At the GGA-PBEsol level, phosphorus at the Σ5 (001) twist grain boundary in face-centered cubic iridium (solute concentration at the boundary of 1 atom/0.74 nm²) (remark: the same calculation in r2SCAN missed its lab check) shows a ΔE_seg for the most stable segregation site, bulk Ir substitutional reference (negative = attractive) of -1.50 eV.